Tl6SBr4 (P4/mnc)
functional: r2SCAN+rVV10
magnitude of CQ(Br): 21.1 MHz
highest zero-field quadrupole resonance frequency of the Br nuclei: 11.5 MHz

IrPd2Sb6 (P-31m, No. 162), Mössbauer signal from 193Ir nuclei
functional: DFT (r2SCAN)
Ir IS vs. Ir metal: -0.66 mm/s

Zr10Bi7 (P-31m, No. 162)
functional: DFT (r2SCAN)
(ρλ)_max (worst transport axis): 35.1 ×10⁻¹⁶ Ω m²

TlMnGaSe3 (P2_1/m, No. 11)
functional: r2SCAN+rVV10
nearest-neighbour bond length d(Ga–Se): 2.32 angstrom
nearest-neighbour bond length d(Mn–Se): 2.50 angstrom
nearest-neighbour bond length d(Tl–Se): 3.04 angstrom

PbTi3O7 (P2_1/m, No. 11)
functional: DFT (r2SCAN)
lead electric field gradient (Vzz): 15.4 ×10²¹ V/m²
electric field gradient asymmetry η at the lead nucleus: 0.92

La4PtPS2 (P2/m)
functional: r2SCAN+rVV10
unscreened Drude plasma frequency ħω_p: 2.25 eV
minimum unscreened ħω_p over polarizations: 1.75 eV
lowest plasmon frequency: 11.76 eV
solar absorptance αs (opaque): 63 %
fraction of daylight transmitted by a 10-nm-thick film: 66 %
hyperbolic bandwidth: 0.00 eV

Er5Bi3 (Pnma, No. 62)
functional: r2SCAN+rVV10
E_form: -0.8 eV/atom

Sc3Pt2Zn (P-3m1, No. 164)
functional: DFT (r2SCAN)
(ρλ)_max (worst transport axis): 17.8 ×10⁻¹⁶ Ω m²

YZnTe2 (Amm2, No. 38)
functional: r2SCAN+rVV10
imaginary dielectric function ε2 (interband only) at 3 eV: 12
imaginary dielectric function ε2 (interband only) at 5 eV: 11

C9H11NO4S (P21)
functional: r2SCAN+rVV10
distance to the convex hull: 233 meV atom⁻¹
energy of cohesion: 4.72 eV/atom
ρ: 1.56 g/cc

Eu4Mg3H14 (P-62m, No. 189)
functional: DFT (r2SCAN)
depth of the other spin channel's band edge below the valence band maximum: 2.47 eV
energy of the other spin channel's band edge above the conduction band minimum: 0.51 eV

YMg5Pt (Cmcm)
functional: DFT (r2SCAN)
color coordinate L*: 88
CIELAB a*: 0.00
CIELAB b*: 2
chroma C*: 2